First-principles data

WSe$_{0.5}$Te$_{1.5}$ in P6$_{3}$/mmc, random mixed crystal
functional: r2SCAN+rVV10
mean nearest neighbour distances (W–Te): 2.72 Å
mean nearest neighbour distances (W–Se): 2.54 Å